| crystal | symmetry | system | functional | result |
|---|---|---|---|---|
| IrCo2 | P3m1 | +1% uniaxial strain along [1-100], other dimensions held | PBE | density of states within about 0.4 eV of the Fermi energy 1.169 states/eV per atom; largest single-site spin moment (m_max) 1.729 μB; strain energy per atom 1.621 meV atom⁻¹; uniaxial stress (tension positive) 4.264 GPa |
| Pd4Se3S5 | R3 | +3% equibiaxial strain in (10-10), other strain components zero | PBEsol | density of states within about 0.4 eV of the Fermi energy 0.592 states/eV per atom; strain energy per atom 20.27 meV atom⁻¹; average of the two in-plane principal stresses (tension taken as positive) 5.943 GPa |
| WTi2SiO8 | Pm | keeping the WHf2SiO8 lattice | PBEsol | density of states within about 0.4 eV of the Fermi energy 0.449 states/eV per atom |
| Cu3Se2Te | P3m1 | +2% biaxial strain in the (0001) plane | PBEsol | density of states within about 0.4 eV of the Fermi energy 0.351 states/eV per atom; strain energy per atom 5.499 meV atom⁻¹ |
| CoNi7Al8 | Pmmm | biaxially strained by +1% in the (001) plane | PBEsol | density of states within about 0.4 eV of the Fermi energy 0.482 states/eV per atom; spin polarization near the Fermi level -2.79 %; largest single-site spin moment (m_max) 0.427 μB |
| LiTa2O5 | Pmmn | keeping the LiV2O5 lattice | LDA | density of states within about 0.4 eV of the Fermi energy 0.194 states/eV per atom |
| CuSeS | Pca2_1 | - | PBE | density of states within about 0.4 eV of the Fermi energy 0.566 states/eV per atom |
| HfNb5C5 | Cm | - | PBE | density of states within about 0.4 eV of the Fermi energy 0.288 states/eV per atom |